## amorphous In-Ga-Zn oxide (In:Ga:Zn = 2:1:2), interstitial H (charge 0; as H on metal; nearest metals Zn at 1.7 Å, Zn at 1.8 Å, In at 2.9 Å, In at 3.3 Å and In at 3.5 Å)
HSE results
remark: not checked against measurements; a learned potential made the glass; the structure isn't a minimum in HSE06
energy above the mean of the adjacent charge states, positive if this form is never stable, only the hydride counted at -1: 2.00 eV

## am-InGaZnO₄, interstitial H (charge 0; as H on metal; nearest metals Zn at 1.7 Å, Zn at 1.7 Å, Ga at 3.1 Å, Ga at 3.2 Å and Zn at 3.4 Å)
HSE results
remark: not checked against measurements; a learned potential made the glass; the structure isn't a minimum in HSE06
energy above the mean of the adjacent charge states, positive if this form is never stable, only the hydride counted at -1: 2.88 eV

## amorphous 1:4:1 indium-gallium-zinc oxide, O vacancy holding one H (charge 0; as H on metal; the missing O was bonded to 1 In and 2 Ga; nearest metals Ga at 1.7 Å, In at 2.2 Å, Ga at 2.9 Å, Ga at 3.2 Å and Ga at 3.6 Å)
HSE results
remark: not checked against measurements; a learned potential made the glass; it may ionize in a larger cell
energy with respect to the mean of the two adjacent charge states (positive means this state is never stable): 1.05 eV

## amorphous In-Ga-Zn oxide (In:Ga:Zn = 1:1:4), O vacancy holding one H (charge 0; as H on metal; the missing O was bonded to 1 In and 2 Zn; nearest metals Zn at 1.8 Å, Zn at 1.9 Å, In at 2.5 Å, Zn at 2.8 Å and In at 3.0 Å)
HSE results
remark: not checked against measurements; a learned potential made the glass
energy with respect to the mean of the two adjacent charge states (positive means this state is never stable): 1.15 eV

## indium gallium oxide (amorphous, 1 In per 2 Ga), O vacancy holding one H (charge 0; as H on metal; the missing O was bonded to 1 In and 2 Ga; nearest metals Ga at 1.7 Å, In at 2.1 Å, Ga at 2.4 Å, In at 3.0 Å and Ga at 3.6 Å)
HSE results
remark: not checked against measurements; a learned potential made the glass; it may ionize in a larger cell
energy with respect to the mean of the two adjacent charge states (positive means this state is never stable): 0.82 eV